DFT results

compound & system & method & remark & energy of the final state relative to the neutral dangling bond alone and H2 in the gas [eV] \\
\hline
a Si dangling bond (backed by two C and one O) near the interface of SiO2 on 3C-SiC(001) & 0.8 Å into the 3C-SiC from interface 1, total charge 0, reaction: Si• + H2 → Si-H + H & r²SCAN & one path at one site in one model; the products have a lower arrangement; the same calculation in HSE06 missed its lab check & 1.46 \\